DFT results

QSGW gives ordered Ga0.5In0.5P0.5As0.5 (Pmm2) (P = 0.5 GPa) a theoretical electronic band gap of 1.5 eV.